{"formula": "Ce2LaO3", "sg": "P-3m1", "xc": "MS2", "remark": "doubtful: it includes the strain energy of another functional's geometry", "formation energy [eV per atom]": -2.90}
{"formula": "ordered W0.75Mo0.25Se1.5Te0.5", "sg": "Pmm2, no. 25", "xc": "PBE+D3(BJ)", "electron effective mass [electron masses]": 0.63}
{"formula": "Na2AgF4", "sg": "Cmmm, no. 65", "xc": "r2SCAN", "remark": "doubtful: the average over energy may be far from the value at the Fermi level itself, and can even change the other way", "density of states within about 0.2 eV of the Fermi level [states/eV per atom]": 0.670}
{"formula": "delta-molybdenum mononitride", "sg": "P63mc, no. 186", "case": "(0001) plane strained biaxially by +0.8%", "xc": "r2SCAN", "density of states within about 0.4 eV of the Fermi level [states/eV per atom]": 0.356, "energy relative to the unstrained cell [meV/atom]": 2.263, "mean in-plane stress, positive in tension [GPa]": 4.697}